DFT results

compound	system	theory	remark	log10 of the reverse-reaction rate per second with zero-point vibrational energy correction, 125 °C	log10 of the reverse-reaction rate per second with zero-point vibrational energy correction, 400 °C
Si dangling bond back-bonded to three O atoms near the interface of SiO$_{2}$ on Si$_{0.75}$Ge$_{0.25}$(110) strained to Si	4.3 Å into the amorphous SiO2 from interface 2, total charge 0, reaction: Si• + NH3 → Si-NH2 + H	HSE06 + transition-state theory with a kT/h prefactor	one path at one site in one model; the bonds that change differ from those named; an end point may not be fully relaxed; the products have a lower arrangement; not checked against measurements	7.8	10.1